First-principles data

We ran transition-state theory on r2SCAN+rVV10 on the reaction Hf-O + H2 → Hf-H + H-O of one molecule with one Hf-O bond in HfSiO4 (amorphous) (one representative bond, d(Hf–O) = 2.06 Å, forming ∠Hf–O–Hf = 111° and 115°, attacked Hf bound to 6 O, leaving O to 3 Hf) (remark: not checked against measurements; a learned potential made the glass; other bonds change too; the attacked bond doesn't fully break; no tunnelling or back reaction) and found that its log10 of the prefactor in s⁻¹ (including the zero-point term, 25 °C) is 12.3, its log10 of the prefactor in s⁻¹ (including the zero-point term, 400 °C) is 12.3 and its log10 of the prefactor in s⁻¹ (including the zero-point term, 900 °C) is 12.2.
When the gas-phase electron–CoCl3 collision process yielding the CoCl2⁺ fragment ion, a neutral Cl atom and 2 free electrons is calculated with CCSD(T)//ωB97X-D3(BJ) (remark: not checked against measurements), the thermochemical threshold energy at 0 K is 12.43 eV.
When an O atom (neighbours Zn at 1.93 Å (which has 5 O), Zn at 1.98 Å (4 O), Zn at 2.01 Å (4 O), In at 2.25 Å (6 O)) in amorphous In-Zn-O with In:Zn = 1:1 (melt-quench model no. 3, without defects) is calculated with HSE06 ΔSCF on r2SCAN geometries (remark: not checked against measurements; a learned potential made the glass), the core-level O 1s binding-energy shift (relative to its element's mean in the defect-free film) is -0.13 eV.
We ran r2SCAN+rVV10//rev-vdW-DF2 on the dissociation of adsorbed BH3 into adsorbed BH2 and H on F-precovered Ir(111) (7.8 F atoms per nm²) (1.03 nm² of surface per periodic cell) (remark: not checked against measurements) and found that its reaction energy (each species adsorbed separately) is 0.18 eV.
We ran harmonic transition-state theory on r2SCAN+rVV10//rev-vdW-DF2 on the reaction H2O* + O* → 2 OH* on Rh(211) (remark: the same calculation in rev-vdW-DF2 missed its lab check on barriers; the barrier may be too low, as DFT didn't follow the whole path; the slab's lower magnetic state isn't used) and found that its log10 of the backward rate constant in s⁻¹ (300 °C, per site at unit coverages) is 6.7.
When monolayer PtS2 on a polar monolayer of α-In2Se3 (2×2 on √3×√3 cells, rotated by 30°, the polar layer strained to fit, the polar layer's dipole towards PtS2, which lies on its fourfold side) is calculated with optB86b-vdW (remark: not checked against measurements), the conduction band offset (PtS2's edge minus the polar layer's) is -0.136 eV and the conduction band edge of PtS2 relative to the vacuum below the polar layer is -5.778 eV.
We ran rev-vdW-DF2 on the band of the skeletal bend at S bonded to C and three Co (mixed with the Co-S stretch of S bonded to C and three Co; skeletal bend at Co bonded to 9 Co and S; one mode per cell) at the reacting site after the step EtSH → SEt* + H* (EtSH dissociates at a bond to H) on bare Co(0001) surface (cell covering 0.8 square nanometres) (remark: such values missed their lab check in r2SCAN+rVV10; the product may have lower forms) and found that its harmonic wavenumber is 374 cm-1.
When tetrakis(dimethylamido)hafnium adsorbed on a full inhibitor layer of butanal (bound by butanal → C4H7O* + ½ H2; 4.0 per nm²), less one molecule per cell, on bare W(110) surface (cell footprint 1.48 nm²) is calculated with transition-state theory on optB88-vdW//r2SCAN+rVV10 (remark: not checked against measurements; with estimated vibrations), the Arrhenius activation energy of molecular desorption (250 °C) is 1.19 eV, the log10 of the rate constant of molecular desorption in s⁻¹ (150 °C) is 5.0, the log10 of the rate constant of molecular desorption in s⁻¹ (250 °C) is 7.7 and the log10 of the rate constant of molecular desorption in s⁻¹ (350 °C) is 9.5.
We ran ωB97X-D3(BJ) on gaseous Sn(O2CH)2⁺ (doublet, cation of: bis(formato)tin) and found that its zero-point energy is 1.309 eV.
We ran rev-vdW-DF2 on CH3O/t-MoSi2(112) (Si-terminated) and found that its shortest bond from adsorbate O to surface Si is 1.66 Å, its C-H bond length within the adsorbate is 1.10 Å and its C-O bond length within the adsorbate is 1.43 Å.
When [Ni(H2P2O7)(H2O)5] in water (octahedral, triplet, ligand bound by 1 phosphoryl O, protonated at phosphoryl O ×2; ligand, in any protonation state: pyrophosphate) is calculated with ωB97M-V/SMD//B3LYP-D4 with 12 explicit outer waters, the total intrinsic atomic orbital charge on the outer waters is 0.16 e.
We ran r2SCAN-D4//ωB97X-D3(BJ) on the gas-phase dissociative electron attachment e⁻ + GaF3(PMe3) → GaF3⁻ + PMe3 (remark: not checked against measurements) and found that its thermochemical threshold energy at 0 K is -0.16 eV.
When the polar dissociation of an isolated Nb(SH)2 molecule to Nb(SH)⁺ and SH⁻ by electron impact is calculated with B2GP-PLYP-D3(BJ)//ωB97X-D3(BJ) (remark: not checked against measurements), the thermochemical threshold energy at 0 K is 8.54 eV.
When an O atom (bonded to 1 In and 3 Zn; 3.10 Å from the defect) at an O vacancy (charge +2; the missing O was bonded to 1 In, 1 Ga and 1 Zn; nearest metals In at 2.6 Å, Zn at 2.7 Å, Zn at 2.8 Å, Ga at 2.9 Å and In at 3.1 Å) in amorphous InGaZnO4 (cooled at 270 K/ps) is calculated with LAK on r2SCAN geometries (remark: such values missed their lab check; a learned potential made the glass; includes a lasting rearrangement of the glass), the quadrupole coupling C_Q of ¹⁷O is -2.35 MHz.
We ran r²SCAN on substitutional N on the O site in amorphous In-Ga-O (In:Ga = 3:1) (O site originally coordinated by two Ga at 1.81 and 1.99 Å and one In at 2.10 Å) (remark: a learned potential made the glass; not checked against measurements, and a related check on crystals missed; the RPA puts such levels lower in energy; one site in one model; includes a lasting rearrangement of the glass) and found that its transition level below conduction band (+1/-1) is 0.15 eV.
We ran PBEsol on wurtzite AlN co-doped with Ga (16.7% of cation sites) and La (16.7% of cation sites) (stress-free, Al32Ga8La8N48 SQS supercell, one configuration) and found that its static permittivity perpendicular to c (at fixed strain) is 12.60 and its static permittivity along c (at fixed strain) is 14.55.
We ran r²SCAN on interstitial hydrogen at the Σ3 (112)[1-10] symmetric tilt GB in RuAl (CsCl structure type) (ground-state interstitial site, Γ = 1/0.87 atoms/nm²) (remark: not checked against measurements; the host has moments that may be an artifact) and found that its segregation energy from an interstitial site in bulk RuAl (negative if bound) is -0.28 eV.
When the reaction Ti(CH3)2(Cp)* → Ti(CH3)(Cp)* + CH3* on N/Ti-terminated TiN(100) is calculated with harmonic transition-state theory on r2SCAN+rVV10//rev-vdW-DF2 (remark: the same calculation in rev-vdW-DF2 missed its lab check on barriers), the log10 of the forward rate constant in s⁻¹ (200 °C) is 1.3, the log10 of the forward rate constant in s⁻¹ (300 °C) is 3.4, the log10 of the forward rate constant in s⁻¹ (400 °C) is 4.9 and the log10 of the backward rate constant in s⁻¹ (300 °C, per site at unit coverages) is 6.4.
When a surface Ti atom (bonded to 8 Si, and to N of the adsorbate; level with the adsorbate-free surface's top heavy atom; one of 2 alike) beside intact adsorbed benzotriazole on clean C54-TiSi2(001) slab (adsorption density 0.64 nm⁻²) is calculated with PBEsol ΔSCF on r2SCAN+rVV10 geometries (remark: its lab check passed, but had no case like this; the thin slab distorts; the surface is metastable, as it has a lower form), the core-level Ti 2p3/2 binding-energy shift (relative to the substrate's own line) is 0.55 eV.
We ran LAK on r2SCAN geometries on an O atom (bonded to 1 Ga and 3 Zn at 1.89 to 2.05 Å) in amorphous Ga-Zn-O with Ga:Zn = 1:1 (melt-quench model no. 1, without defects) (remark: such values missed their lab check; a learned potential made the glass) and found that its quadrupole coupling C_Q of ¹⁷O is 2.37 MHz.
We ran PBEsol + dilute-defect thermodynamics on the Al-Nb compound Al3Nb in I4/mmm (tetragonal D0_22, Al excess of 0.2 at.%) (remark: the same calculation in r2SCAN missed its lab check on diffusion in compounds) and found that its effective activation energy at 300 °C of diffusion by the Al vacancy, formation plus migration (along c) is 3.78 eV, its effective activation energy at 300 °C of diffusion by the Al antisite-vacancy pair, formation plus migration (along c) is 5.71 eV, its effective activation energy at 300 °C of diffusion by the Nb antisite-vacancy pair, formation plus migration (along c) is 7.86 eV and its effective activation energy at 300 °C of diffusion by the Al interstitial, formation plus migration (along c) is 4.81 eV.
When the gas-phase electron–SbHCl collision process yielding the SbH⁺ fragment ion, a neutral Cl atom and 2 free electrons is calculated with PBE0-D3(BJ)//ωB97X-D3(BJ) (remark: not checked against measurements), the thermochemical threshold energy at 0 K is 11.88 eV.
When the reaction O-H* + MoO2Cl2 → O-MoO2Cl* + HCl at a full inhibitor layer of dichlorodimethylsilane (bound by SiMe2Cl2 + H* → SiC2H6Cl* + HCl; 2.8 per nm²) on amorphous SiO2 surface bearing 4.1 OH groups per nm² (cell footprint 1.45 nm²) is calculated with r2SCAN+rVV10 (remark: one patch of a glass that a learned potential made; the slab has a lower form), the reacting H-Cl distance at the transition state is 1.41 Å, the reacting Mo-O distance at the transition state is 2.03 Å, the reacting O-H distance at the transition state is 1.41 Å and the reacting Mo-Cl distance at the transition state is 2.78 Å.
We ran r²SCAN on the Ca-Mg-Pd compound Ca2MgPd2 in Immm (r2SCAN-relaxed structure, a < b < c) and found that its ballistic conductance per area (across the (111) plane) is 0.551 ×10¹⁵ S/m².